| Formula | Symmetry | System | Functional | Remark | Result |
|---|---|---|---|---|---|
| Ge7C | Imm2 | - | HSE | - | calculated electronic gap between occupied and empty levels 0.032 eV |
| Ba6ScPbO2 | #225 | - | WC | doubtful: the average over energy may be far from the value at the Fermi level itself, and can even change the other way | density of electronic states g(E) within roughly 0.4 eV on either side of the Fermi level 1.125 states/eV per atom |
| BaBe2N2 | I4/mcm | (101) surface, 4.7 Å film | PET-MAD-S 1.6 (machine-learned potential) | - | surface energy 0.87 J/m2 |
| Pt3Al | P4/mbm | Si substituting for Pt (site 3 of 3), 1 in 24 | r²SCAN | - | substitution energy -0.66 eV |